Calculated properties

Q: What does r2SCAN+rVV10//rev-vdW-DF2 give for HI* → H* + I* on CO-precovered Ru(0001) (9.8 CO/nm²) (1.02 nm² surface supercell) (remark: the same calculation in rev-vdW-DF2 missed its lab check on clean surfaces' barriers; any barrier to entering the layer is left out; the saddle is mainly another motion than the bond's breaking)?
A: The energy of the transition state relative to the gas-phase reactant is -0.74 eV.

Q: What does RPBE//rev-vdW-DF2 give for the reaction (CH3)2NNH2* → N(CH3)2* + NH2* on Rh(111) precovered with 2.5 Me-amd per nm² (1.57 nm² cell, Me-amd: N,N'-dimethylacetamidinate) (remark: any barrier to entering the layer is left out)?
A: The energy of the transition state relative to the gas-phase reactant is 1.50 eV.

Q: What does rev-vdW-DF2 give for Ir(CH$_2$CHCH$_2$)(CO)$_3$* → Ir(CH$_2$CCH$_2$)(CO)$_3$* + H* on Ir(211) precovered with 7.7 CO/nm² (1.82 nm² surface supercell) (remark: this method missed its lab check on clean surfaces' barriers)?
A: The energy of the transition state relative to the gas-phase reactant is -2.58 eV and the energy of the transition state less that on the clean surface, both relative to the gas is 1.36 eV.

Task: estimate the optB88-vdW//rev-vdW-DF2 result for the reaction MoO2(acac)2* → MoO2(CH3C(O)CHC(CH2)O)(acac)* + H* on Mo(321) precovered with 5.4 CH3 per nm² (1.67 nm² cell, acac: acetylacetonate) (remark: the same calculation in rev-vdW-DF2 missed its lab check on clean surfaces' barriers; a stray imaginary mode, so a lower structure may lie near; the layer rearranges into a higher form than its reference, and a lower one may exist; the search may have missed a lower arrangement of the layer).
Answer: energy of the transition state relative to the gas-phase reactant -4.13 eV

Q: What does optB88-vdW//rev-vdW-DF2 give for SiH$_4$(a) → SiH$_3$(a) + H(a) on Si-terminated TaSi$_2$(10-12) predosed to a coverage of 6.5 I atoms/nm² (1.53 nm² surface supercell) (remark: the same calculation in rev-vdW-DF2 missed its lab check on clean surfaces' barriers; the barrier may be far too high, as the path may not begin at the reactant's lowest pose; the surface itself rearranges; the layer rearranges into a higher form than its reference, and a lower one may exist; the search may have missed a lower arrangement of the layer; getting through the layer probably has a higher barrier)?
A: The energy of the transition state relative to the gas-phase reactant is 1.04 eV.

Task: estimate the optB88-vdW//rev-vdW-DF2 result for the reaction Al(CH3)2Cl* → Al(CH3)Cl* + CH3* on Al-terminated Al3Ti(110) precovered with 6.4 I per nm² (1.4 nm² cell) (remark: the same calculation in rev-vdW-DF2 missed its lab check on clean surfaces' barriers; the layer has a lower arrangement that the search missed; the barrier may be too high, as the path starts above the reactants' lowest state; the surface itself rearranges; counts from the reactant's rearranged layer; the top may be too high, as its layer is in a higher form than the reactant's; DFT didn't follow the whole path).
Answer: energy of the transition state relative to the gas-phase reactant 1.44 eV